| Crystal | System | Functional | Remark | Segregation energy from a substitutional site in bulk IrAl (negative if bound) (most stable site) [eV] |
|---|---|---|---|---|
| titanium atom replacing aluminum at the Σ3 [11̄0](111) symmetric tilt grain boundary in IrAl of CsCl type | A = 0.62 nm² per solute | RPBE | not checked against measurements | -0.84 |